Simulation summary

When a Ga atom (neighbours O at 1.81, 1.88, 1.90 and 1.91 Å; H at 2.17 Å; nearest metal Ga at 2.90 Å; 2.17 Å from the defect) at interstitial H (charge 0; as H on metal; nearest metals Ga at 2.1 Å, Ga at 2.2 Å, Ga at 2.9 Å, Ga at 2.9 Å and In at 3.1 Å) in amorphous In-Ga oxide (In:Ga = 1:5) is calculated with HSE06 on r2SCAN geometries (remark: a learned potential made the glass; the structure isn't a minimum in HSE06; this method's Ga and In couplings were 30 to 70% too small in two measured radicals; the isotropic part lacks core polarization; this form is never the stable one in HSE06), the isotropic ⁶⁹Ga hyperfine coupling is -87.3 MHz, the principal ⁶⁹Ga hyperfine value (smallest in size) is -79.0 MHz, the principal ⁶⁹Ga hyperfine value (middle in size) is -90.6 MHz and the principal ⁶⁹Ga hyperfine value (largest in size) is -92.5 MHz.